First-principles data

Compound  Symmetry  Method  Permittivity at 633 nm (ε1)  Permittivity at 633 nm (ε2)
Sr-Y-In compound SrYIn  I4/mmm, No. 139  DFT (r2SCAN)  -4.7  23
Sc-Mg-Cu compound Sc4MgCu5  P4/mmm, No. 123  DFT (r2SCAN)  -4.0  9.1
Ti-W-Rh compound Ti4WRh3  P4/mmm, No. 123  DFT (r2SCAN)  -0.83  22
ordered MgIn1.5Ga0.5  Pmm2, No. 25  DFT (r2SCAN)  -31  16
TbPdAl  P-62m  DFT (r2SCAN)  -1.4  16
calcium scandium rhodium arsenide (Ca2ScRh4As3)  P-4m2, No. 115  DFT (r2SCAN)  4.2  17
La-Ag-Zn-Ga compound La2AgZn4Ga3  P-4m2, No. 115  DFT (r2SCAN)  0.17  20
LuNiB4  Pbam  DFT (r2SCAN)  3.1  12